Calculated properties

Calculations on a Hf₂PbSrO₆(100) slab [I-42m] (11.4 Å thin film) with PBEsol yield a mean distance to the closest neighbouring atom of 2.115 Å, a separation of the film's two opposite outermost atomic planes of 10.55 Å and a closest atom–atom distance of 1.935 Å.

With r2SCAN, we obtain for a CaCl₂(111) slab [Fm-3m] (11.5 Å thin film) a mean distance to the closest neighbouring atom of 2.901 Å, a separation of the film's two opposite outermost atomic planes of 9.903 Å and a closest atom–atom distance of 2.879 Å.